First-principles data

ordered zinc-blende InGaAs₂, Geᵢ migration, charge state +2
functional: RPA+ on r2SCAN's orbitals
E_m in the (0 0 1) plane: 0.98 eV

InP, vacancy-mediated scandium diffusion on the indium sublattice, charge state -3
functional: HSE
remark: this method missed its lab check
3D migration barrier: 1.68 eV

CdTe, Mgᵢ migration, charge state +2
functional: RPA+ on r2SCAN's orbitals
remark: this method missed its lab check
3D migration barrier: 0.63 eV

Si, Inᵢ migration, charge state +1
functional: RPA+ on r2SCAN's orbitals
remark: r2SCAN's gap at that k-point is only 0.27 eV in one structure, and the RPA is unsure at small gaps
3D migration barrier: 1.11 eV

zinc-blende BN, Mnᵢ migration, charge state 0, unpaired electrons: 1
functional: HSE
remark: If the spin changes on the way, to 3 unpaired electrons, the barrier in r2SCAN could be as low as 1.60 eV; If the spin changes on the way, to 3 unpaired electrons, the barrier in HSE06 could be as low as 1.38 eV
3D migration barrier: 1.82 eV

ZnTe, Heᵢ migration, charge state 0
functional: HSE
3D migration barrier: 0.56 eV

bixbyite Sc₂O₃, Taᵢ migration, charge state +2, unpaired electrons: 3
functional: r²SCAN
remark: If the spin changes on the way, to 1 unpaired electrons, the barrier in r2SCAN could be as low as 2.02 eV; If the spin changes on the way, to 1 unpaired electrons, the barrier in HSE06 could be as low as 2.12 eV
3D migration barrier: 2.18 eV

BaTbAgTe3 (space group Cmcm), Ag migration by the vacancy mechanism, charge: 1, path: the easiest
functional: r2SCAN+rVV10 on a learned potential's paths
migration barrier: 1.35 eV

α-quartz SiO₂, Geᵢ migration, charge state +2
functional: RPA+ on r2SCAN's orbitals
remark: this method missed its lab check
diffusion barrier along [0 0 1]: 0.15 eV

GaN, vacancy-mediated scandium diffusion on the gallium sublattice, charge state -3
functional: HSE
remark: this method missed its lab check
E_m in the (0 0 1) plane: 2.31 eV

cubic antiperovskite Sr₃SnO, vacancy-mediated oxygen self-diffusion, path: the easiest
functional: r2SCAN+rVV10 on a learned potential's paths
migration barrier: 3.79 eV

SiC, Ag migration by the interstitial mechanism, 3C, charge +1
functional: RPA+ on HSE06's orbitals
remark: this method missed its lab check
3D migration barrier: 1.17 eV

wolframite-type NiMoO₄, vacancy-mediated oxygen self-diffusion, ion charge: -2, path: the easiest
functional: HSE06 on a learned potential's paths
migration barrier: 1.05 eV

zinc-blende BAs, Fᵢ migration, charge state -1
functional: RPA+ on r2SCAN's orbitals
remark: this method missed its lab check
3D migration barrier: 0.89 eV

monoclinic ZrO₂, Cᵢ migration, charge state -2
functional: RPA+ on r2SCAN's orbitals
remark: this method missed its lab check
E_m in the (1 0 0) plane: 1.98 eV

β-Si₃N₄, Asᵢ migration, charge state -1
functional: RPA+ on r2SCAN's orbitals
remark: this method missed its lab check
diffusion barrier along [0 0 1]: 0.36 eV

corundum Al₂O₃, Inᵢ migration, charge state +1
functional: r²SCAN
remark: this method missed its lab check
diffusion barrier along [0 0 1]: 1.58 eV

bulk 2H-WSe₂, Mgᵢ migration, charge state +2
functional: r²SCAN
E_m in the (0 0 1) plane: 1.01 eV

β-Ga₂O₃, Feᵢ migration, charge state +2, unpaired electrons: 4
functional: RPA+ on HSE06's orbitals
remark: In earlier runs, with structures that HSE06 relaxed itself, its barrier was 0.40 eV, so r2SCAN's may not suit this or the later methods; this method missed its lab check
diffusion barrier along [0 1 0]: 0.10 eV

monoclinic Sr₂PdZrO₆ (space group P2₁/c), vacancy-mediated strontium self-diffusion, ion charge: 2, path: the easiest
functional: r2SCAN on a learned potential's paths
migration barrier: 3.29 eV

ZnSe, Brᵢ migration, charge state +1
functional: HSE
remark: this method missed its lab check
3D migration barrier: 0.68 eV

bixbyite Y₂O₃, Clᵢ migration, charge state -1
functional: r²SCAN
remark: this method missed its lab check
3D migration barrier: 1.96 eV

anatase TiO₂, Bᵢ migration, charge state +3
functional: RPA+ on HSE06's orbitals
remark: this method missed its lab check
3D migration barrier: 1.19 eV

zircon-type HfSiO₄, Hᵢ migration, charge state +1
functional: CCSD(T) embedded in RPA+
remark: this method missed its lab check
diffusion barrier along [0 0 1]: 0.46 eV